Simulation summary

With r2SCAN+rVV10, we obtain for the reaction C-H* + RuO4 → C-(RuO4·H)* on SiOCH model surface of methylated a-SiO$_{2}$ (2.8 Si-CH$_{3}$/nm², 1.4 OH/nm²) (lateral cell area: 1.45 nm²) (remark: this method missed its lab check on barriers; a lower, reacted state exists; one patch of a glass that a learned potential made; the slab may have a lower form) an activation energy E$_{a}$ referenced to the adsorbed state of 1.39 eV. Calculations on the etch step (*Si)(*SiH)2SiF + HF(g) + NH3(g) → (*Si)(*SiH)SiF2 + *SiH2 + NH3(g) (HF breaking the Si-Si chain bond, with NH3 as the proton's relay) on Si(110), with one H on each top Si atom (1.25 nm² cell) with rev-vdW-DF2//r2SCAN+rVV10 (remark: r2SCAN+rVV10 missed its lab check on barriers) yield a forward barrier from the adsorbed state of 1.35 eV, an E$_{TS}$ (relative to separated reactants) of 0.39 eV and a reverse barrier from the adsorbed products of 0.98 eV. With rev-vdW-DF2//r2SCAN+rVV10, we obtain for the etch step (*Ge)2(*SiH)GeH + HCl(g) → (*Ge)2GeHCl + *SiH2 (HCl breaking the Ge-Si dimer bond) on Si$_{0.5}$Ge$_{0.5}$(100)-(2×1) with its dimer atoms each bearing one H (lateral cell area of 1.22 nm²) (remark: r2SCAN+rVV10 missed its lab check on barriers; one random arrangement of the alloy) an activation energy E$_{a}$, referenced to the adsorbed state of 1.17 eV, an E$_{TS}$ relative to the separated reactants of 1.04 eV, an E$_{a}$,rev of 1.72 eV and an overall activation energy, taken as the largest climb from any state to a later one of 1.17 eV. Calculations on the etch step (*N)2(*NH)Si(SH) + HF(g) → (*N)2SiF(SH) + *NH2 (HF breaking the Si-N back bond (to *NH)) on β-phase Si$_{3}$N$_{4}$ (0001) surface functionalized with NH$_{2}$ at 6.0 groups/nm² and NH at 6.0 groups/nm² (periodic slab with a lateral area of 1.50 nm²) with rev-vdW-DF2//r2SCAN+rVV10 (remark: r2SCAN+rVV10 missed its lab check on barriers) yield a forward barrier from the adsorbed state of 2.09 eV, an E$_{TS}$ (relative to separated reactants) of 1.40 eV and a reverse activation barrier measured from an intermediate state of 0.94 eV. With HSE06-D3(BJ)//r2SCAN+rVV10, we obtain for the reaction O-H* + Ru(EtCp)2 → O-Ru(EtCp)* + EtCpH (first ligand exchange) on hydroxylated monoclinic HfO$_{2}$($\bar{1}$11) with 2.3×10¹⁴ cm⁻² terminal and 2.3×10¹⁴ cm⁻² bridging OH groups (1.31 nm² slab cell) (remark: r2SCAN+rVV10 missed its lab check on barriers; the reference surface relaxed to a lower form) an E$_{a}$ (relative to the adsorbed state) of 2.17 eV, a TS energy vs. separated reactants of 0.86 eV, a reverse barrier from the adsorbed products of 0.31 eV and a maximum uphill energy along the full pathway through desorption, from any state to any later one of 3.18 eV.